Simulation summary

CuNi₆Ta (space group P-6m2, #187) / r2SCAN / magnitude of CQ(Cu): 6.08 MHz / highest nuclear quadrupole resonance frequency of copper: 3.04 MHz
Cs₂NpSc₂Te₆ (space group C2/m, #12) / r2SCAN+rVV10 / me*: 3.90 m_e